Calculations on an In atom (bonded to 6 O; 3.41 Å from the defect) at an O vacancy (charge +2; the missing O was bonded to 3 In; nearest metals In at 2.1 Å, In at 2.2 Å, In at 2.5 Å, In at 3.4 Å and In at 3.8 Å) in In₂O₃ in the amorphous phase with r²SCAN (remark: not checked against measurements; a learned potential made the glass; without the cell's charged background, about 0.2 eV higher per unit of positive charge; with the core hole its sign may differ) yield an initial-state ΔBE(In 1s) vs. the In mean in the defect-free film of -0.34 eV and a ΔEB(In 1s, initial state) with respect to the same site in the defect-free cell of -0.03 eV.

With r²SCAN, we obtain for an In atom (bonded to 5 O; 3.34 Å from the defect) at an O vacancy holding one H (charge -1; as H on metal; the missing O was bonded to 3 Ga; nearest metals Ga at 1.6 Å, Ga at 1.7 Å, Ga at 2.1 Å, Ga at 3.4 Å and Ga at 3.5 Å) in amorphous In-Ga-Zn oxide (In:Ga:Zn = 1:4:1) (remark: not checked against measurements; a learned potential made the glass; metals trap two of the electrons, and in HSE06 such forms are almost never as stable as charge +1; without the cell's charged background, about 0.2 eV higher per unit of positive charge; with the core hole its sign may differ) an initial-state ΔBE(In 1s) vs. the In mean in the defect-free film of -0.12 eV and a ΔEB(In 1s, initial state) with respect to the same site in the defect-free cell of 0.03 eV.

Calculations on an In atom (bonded to 5 O; 2.89 Å from the defect) at an O vacancy holding one H (charge -1; as H on metal; the missing O was bonded to 1 In and 2 Ga; nearest metals Ga at 1.7 Å, Ga at 1.9 Å, In at 2.2 Å, In at 3.2 Å and Ga at 3.5 Å) in amorphous In-Ga-O with In:Ga = 1:2 with r²SCAN (remark: not checked against measurements; a learned potential made the glass; the structure isn't a minimum in HSE06; metals trap two of the electrons, and in HSE06 such forms are almost never as stable as charge +1; without the cell's charged background, about 0.2 eV higher per unit of positive charge; with the core hole its sign may differ) yield an initial-state ΔBE(In 1s) vs. the In mean in the defect-free film of 0.27 eV and a ΔEB(In 1s, initial state) with respect to the same site in the defect-free cell of -0.01 eV.

With r²SCAN, we obtain for an In atom (bonded to 6 O; 3.34 Å from the defect) at an O vacancy (charge +2; the missing O was bonded to 1 In and 3 Zn; nearest metals Zn at 1.9 Å, Zn at 2.3 Å, Zn at 2.4 Å, In at 2.5 Å and In at 3.3 Å) in amorphous In-Zn-O with In:Zn = 2:1 (remark: not checked against measurements; a learned potential made the glass; without the cell's charged background, about 0.2 eV higher per unit of positive charge; with the core hole its sign may differ) an initial-state ΔBE(In 1s) vs. the In mean in the defect-free film of -0.17 eV and a ΔEB(In 1s, initial state) with respect to the same site in the defect-free cell of 0.00 eV.

Calculations on an In atom (bonded to 5 O; 2.79 Å from the defect) at an O vacancy with one H 2.7 Å away (charge -1; as H on metal; the missing O was bonded to 4 In; the metals nearest to the vacant site are In at 1.9 Å, In at 2.3 Å, In at 2.6 Å, In at 2.7 Å and In at 2.8 Å) in amorphous In-Ga-Zn oxide (In:Ga:Zn = 3:1:1) with r²SCAN (remark: not checked against measurements; a learned potential made the glass; it may ionize in a larger cell; metals trap two of the electrons, and in HSE06 such forms are almost never as stable as charge +1; without the cell's charged background, about 0.2 eV higher per unit of positive charge; with the core hole its sign may differ) yield an initial-state ΔBE(In 1s) vs. the In mean in the defect-free film of -0.41 eV and a ΔEB(In 1s, initial state) with respect to the same site in the defect-free cell of 0.02 eV.

Calculations on an In atom (bonded to 6 O; 3.79 Å from the defect) at interstitial H (charge -1; as H on metal; nearest metals Zn at 1.7 Å, In at 1.8 Å, Ga at 2.8 Å, In at 3.3 Å and In at 3.4 Å) in a-In–Ga–Zn–O with cation ratio In:Ga:Zn = 4:1:1 with r²SCAN (remark: not checked against measurements; a learned potential made the glass; usually not the lowest form at this charge; without the cell's charged background, about 0.2 eV higher per unit of positive charge; with the core hole its sign may differ) yield an initial-state ΔBE(In 1s) vs. the In mean in the defect-free film of -0.05 eV and a ΔEB(In 1s, initial state) with respect to the same site in the defect-free cell of 0.00 eV.

Calculations on an In atom (bonded to 5 O; to 6 O without the defect; 3.63 Å from the defect) at interstitial H (charge -1; as H on metal; nearest metals In at 1.8 Å, In at 2.1 Å, Ga at 2.7 Å, Ga at 2.8 Å and In at 3.2 Å) in a-In–Ga–Zn–O with cation ratio In:Ga:Zn = 2:3:1 with r²SCAN (remark: not checked against measurements; a learned potential made the glass; the structure isn't a minimum in HSE06; usually not the lowest form at this charge; includes a lasting rearrangement of the glass; without the cell's charged background, about 0.2 eV higher per unit of positive charge; with the core hole its sign may differ) yield an initial-state ΔBE(In 1s) vs. the In mean in the defect-free film of -0.32 eV and a ΔEB(In 1s, initial state) with respect to the same site in the defect-free cell of -0.06 eV.

With r²SCAN, we obtain for an In atom (bonded to 6 O; 3.37 Å from the defect) at an O vacancy (charge 0; the missing O was bonded to 2 In and 1 Ga; nearest metals Ga at 1.6 Å, In at 2.0 Å, In at 2.6 Å, In at 3.1 Å and In at 3.4 Å) in amorphous In-Ga oxide (In:Ga = 2:1) (remark: not checked against measurements; a learned potential made the glass; with the core hole its sign may differ) an initial-state ΔBE(In 1s) vs. the In mean in the defect-free film of 0.28 eV and a ΔEB(In 1s, initial state) with respect to the same site in the defect-free cell of 0.07 eV.

With r²SCAN, we obtain for an In atom (neighbours O at 2.11, 2.13, 2.17 and 2.23 Å; H at 1.79 Å; nearest metal Zn at 3.02 Å; 1.79 Å from the defect) at an O vacancy with one H 2.3 Å away (charge -1; as H on metal; the missing O was bonded to 3 In and 1 Ga; the metals nearest to the vacant site are In at 1.9 Å, In at 1.9 Å, Ga at 2.1 Å, In at 2.6 Å and Ga at 3.6 Å) in InGaZnO₄ in the amorphous phase (remark: not checked against measurements; a learned potential made the glass; it may ionize in a larger cell; metals trap two of the electrons, and in HSE06 such forms are almost never as stable as charge +1; without the cell's charged background, about 0.2 eV higher per unit of positive charge; with the core hole its sign may differ) an initial-state ΔBE(In 1s) vs. the In mean in the defect-free film of 0.40 eV and a ΔEB(In 1s, initial state) with respect to the same site in the defect-free cell of 0.04 eV.

Calculations on an In atom (bonded to 5 O; to 6 O without the defect; 2.36 Å from the defect) at an O vacancy holding two H (charge 0; as two H on metals; the missing O was bonded to 3 In; nearest metals In at 1.8 Å, In at 2.3 Å, In at 2.4 Å, In at 3.1 Å and In at 3.3 Å) in amorphous In-Zn-O with In:Zn = 5:1 with r²SCAN (remark: not checked against measurements; a learned potential made the glass; with the core hole its sign may differ) yield an initial-state ΔBE(In 1s) vs. the In mean in the defect-free film of 0.56 eV and a ΔEB(In 1s, initial state) with respect to the same site in the defect-free cell of 0.12 eV.

With r²SCAN, we obtain for an In atom (neighbours O at 2.15, 2.16, 2.16 and 2.23 Å; H at 1.68 Å; nearest metal Ga at 2.87 Å; 1.68 Å from the defect) at an O vacancy holding one H (charge -1; as H on metal; the missing O was bonded to 1 In and 2 Ga; nearest metals Ga at 1.4 Å, Ga at 1.6 Å, In at 2.4 Å, Ga at 2.9 Å and Ga at 3.4 Å) in amorphous In-Ga-O with In:Ga = 1:5 (remark: not checked against measurements; a learned potential made the glass; metals trap two of the electrons, and in HSE06 such forms are almost never as stable as charge +1; without the cell's charged background, about 0.2 eV higher per unit of positive charge; with the core hole its sign may differ) an initial-state ΔBE(In 1s) vs. the In mean in the defect-free film of -0.12 eV and a ΔEB(In 1s, initial state) with respect to the same site in the defect-free cell of 0.06 eV.

With r²SCAN, we obtain for an In atom (bonded to 5 O; 3.86 Å from the defect) at interstitial H (charge -1; as a hydroxyl; nearest metals In at 2.7 Å, In at 2.8 Å, In at 2.8 Å, In at 3.0 Å and In at 3.0 Å) in a-In–Ga–Zn–O with cation ratio In:Ga:Zn = 10:1:1 (remark: not checked against measurements; a learned potential made the glass; metals trap two of the electrons, and in HSE06 such forms are almost never as stable as charge +1; includes a lasting rearrangement of the glass; without the cell's charged background, about 0.2 eV higher per unit of positive charge; with the core hole its sign may differ) an initial-state ΔBE(In 1s) vs. the In mean in the defect-free film of 0.25 eV and a ΔEB(In 1s, initial state) with respect to the same site in the defect-free cell of -0.10 eV.

With r²SCAN, we obtain for an In atom (bonded to 4 O; to 5 O without the defect; 1.90 Å from the defect) at an O vacancy (charge 0; the missing O was bonded to 2 In and 1 Zn; nearest metals In at 1.7 Å, In at 1.9 Å, Zn at 2.0 Å, Zn at 2.9 Å and Ga at 3.6 Å) in a-In–Ga–Zn–O with cation ratio In:Ga:Zn = 2:1:2 (remark: not checked against measurements; a learned potential made the glass; with the core hole its sign may differ) an initial-state ΔBE(In 1s) vs. the In mean in the defect-free film of -0.07 eV and a ΔEB(In 1s, initial state) with respect to the same site in the defect-free cell of 0.65 eV.

With r²SCAN, we obtain for an In atom (with a share of the trapped electrons; neighbours O at 2.21, 2.24, 2.31 and 2.33 Å; nearest metal In at 3.16 Å; 3.2 Å from the defect) at interstitial H (charge -1; as a hydroxyl; nearest metals Zn at 2.2 Å, Zn at 2.4 Å, Zn at 2.5 Å, Zn at 2.5 Å and Zn at 2.6 Å) in amorphous In-Zn-O with In:Zn = 1:2 (remark: not checked against measurements; a learned potential made the glass; it may ionize in a larger cell; metals trap two of the electrons, and in HSE06 such forms are almost never as stable as charge +1; includes a lasting rearrangement of the glass; without the cell's charged background, about 0.2 eV higher per unit of positive charge; with the core hole its sign may differ) an initial-state ΔBE(In 1s) vs. the In mean in the defect-free film of 0.34 eV and a ΔEB(In 1s, initial state) with respect to the same site in the defect-free cell of -0.09 eV.

Calculations on an In atom (bonded to 5 O; 3.33 Å from the defect) at an O vacancy holding two H (charge 0; as two H on metals; the missing O was bonded to 3 In; nearest metals In at 1.9 Å, In at 2.3 Å, In at 2.4 Å, Zn at 3.2 Å and Zn at 3.3 Å) in amorphous In-Zn oxide (In:Zn = 1:1) with r²SCAN (remark: not checked against measurements; a learned potential made the glass; includes a lasting rearrangement of the glass; with the core hole its sign may differ) yield an initial-state ΔBE(In 1s) vs. the In mean in the defect-free film of -0.10 eV and a ΔEB(In 1s, initial state) with respect to the same site in the defect-free cell of -0.25 eV.

With r²SCAN, we obtain for an In atom (bonded to 5 O; 3.81 Å from the defect) at interstitial H (charge -1; as a hydroxyl; nearest metals Zn at 2.3 Å, Zn at 2.4 Å, Zn at 2.5 Å, Zn at 2.5 Å and Zn at 2.5 Å) in amorphous In-Zn-O with In:Zn = 1:3 (remark: not checked against measurements; a learned potential made the glass; it may ionize in a larger cell; metals trap two of the electrons, and in HSE06 such forms are almost never as stable as charge +1; without the cell's charged background, about 0.2 eV higher per unit of positive charge; with the core hole its sign may differ) an initial-state ΔBE(In 1s) vs. the In mean in the defect-free film of -0.48 eV and a ΔEB(In 1s, initial state) with respect to the same site in the defect-free cell of 0.05 eV.